DFT results

trigonal Cs3RbNa2As2 (P3m1, no. 156) / PBEsol / c13 8.76 GPa / c33 11.05 GPa / c44 9.61 GPa / isotropic Poisson ratio (VRH) 0.246 / polycrystalline longitudinal elastic wave velocity vl 2.425 km/s / speed of sound (shear waves, polycrystal) 1.407 km/s
hexagonal PuCl3 (P63/m, no. 176) / HSE06 / total magnetic moment per atom 1.25 Bohr magnetons per atom
orthorhombic TaNb2Au6Pb3 (Cmmm, no. 65) / LDA / average DOS within approximately ±0.4 eV of the Fermi level 0.612 states/eV per atom
Pt2AgZn (Pmmm) / LDA / formation energy per atom -0.25 eV/atom